Formula & Case & Theory & Remark & Result \\
\hline
an isolated pair of neutral In and Ta atoms & lowest electronic state found, relative to the separate atoms & scalar-relativistic r²SCAN & not checked against measurements; lacks spin-orbit coupling, which matters here & E$_{int}$ at R = 1.8 Å 9.187 eV; E$_{int}$ at R = 2 Å 3.281 eV; E$_{int}$ at R = 2.2 Å 0.202 eV; E$_{int}$ at R = 2.4 Å -1.158 eV; E$_{int}$ at R = 2.6 Å -1.731 eV \\
gas-phase dissociative electron attachment e⁻ + n-Si4H10 → SiH3SiH2SiH2SiH2 + H⁻ & parent molecule: tetrasilane & B2GP-PLYP-D3(BJ)//ωB97X-D3(BJ) & not checked against measurements & 0 K thermochemical threshold energy 3.15 eV \\